Computed values

- a-InGaZnO4 at a low density of 4.75 g/cm³, Zn atom (bonded to 4 O at 1.91 to 2.07 Å), non-defective cell, melt-quench realization 7: r2SCAN (remark: such values missed their lab check; a learned potential made the glass) ⁶⁷Zn quadrupole coupling C_Q (eQV_zz/h) -21.4 MHz, EFG tensor asymmetry 0.68
- In-Zn-O in the amorphous phase (In:Zn at. ratio 1:3), Zn atom (bonded to 4 O at 1.91 to 2.04 Å), non-defective cell, melt-quench realization 4: LAK on r2SCAN geometries (remark: such values missed their lab check; a learned potential made the glass) ⁶⁷Zn quadrupole coupling C_Q (eQV_zz/h) -15.4 MHz